{"formula": "GaCuO", "sg": "P2₁/m, no. 11", "xc": "r2SCAN", "density [g/cm³]": 7.22, "energy above competing phases [meV/atom]": 64, "cohesive energy [eV/atom]": 4.33, "states at Fermi level [per eV per atom]": 0.14}
{"formula": "Sr3Au2O4", "sg": "C2/m", "xc": "r2SCAN", "density [g/cm³]": 7.13, "energy above competing phases [meV/atom]": 49, "cohesive energy [eV/atom]": 4.68}
{"formula": "Li2MgFe2O5", "sg": "R-3m", "xc": "r2SCAN+U", "formation energy [eV per atom]": -1.97}
{"formula": "Mn₃Zr₂Ge (11-20) surface", "sg": "P6₃/mmc, no. 194", "xc": "r2SCAN", "work function [eV]": 4.01}
{"formula": "Ru₃FeCaKP₄", "sg": "Pmm2, no. 25", "xc": "r2SCAN", "bulk modulus [GPa]": 72}
{"formula": "calcite-type VBO3", "sg": "R-3c", "case": "transition: Curie", "xc": "r2SCAN+U fit to orders, Monte Carlo", "Curie temperature by the fit to orders [K]": 57, "experiment": "Curie temperature 32.5 K (calcite type)"}
{"formula": "MnLa₂PN₂", "sg": "P4/mmm, no. 123", "xc": "r2SCAN", "calculated least direct gap [eV]": 0.06}
{"formula": "BiAgMg (111) surface", "sg": "Pnma, no. 62", "xc": "r2SCAN+rVV10", "work function [eV]": 4.18}
{"formula": "NiCoO2", "sg": "Pnnm", "xc": "r2SCAN+U", "volume [Å³ per atom]": 9.5}
{"formula": "ZrCaSe₃", "sg": "C2/m, no. 12", "xc": "r2SCAN", "density [g/cm³]": 4.34, "cohesive energy [eV/atom]": 4.84}
{"formula": "Mn4CoGe", "sg": "Cmmm", "xc": "r2SCAN", "largest atomic moment [μB]": 3.61, "magnetisation [T]": 0.00, "size of the spin polarisation at Fermi level [%]": 0.00, "lead of parallel spins over the best other order [meV per magnetic atom]": -109}
{"formula": "ZrAs2O5", "sg": "Pbcn", "xc": "r2SCAN+rVV10", "formation energy [eV per atom]": -2.17}
{"formula": "BiSnCdAuSr₂ (01-12) surface", "sg": "P3m1, no. 156", "xc": "r2SCAN+rVV10", "surface energy [J/m²]": 0.80}
{"formula": "PdTe₆O₁₃ (01-12) surface", "sg": "R-3, no. 148", "xc": "r2SCAN+rVV10", "surface energy [J/m²]": 0.65}
{"formula": "VNbSe₄", "sg": "P-6m2, no. 187", "xc": "r2SCAN+rVV10", "volume [Å³ per atom]": 21.5}
{"formula": "ScInSe3", "sg": "Cmc21", "xc": "r2SCAN+rVV10", "density [g/cm³]": 4.96, "energy above competing phases [meV/atom]": 29, "cohesive energy [eV/atom]": 4.29}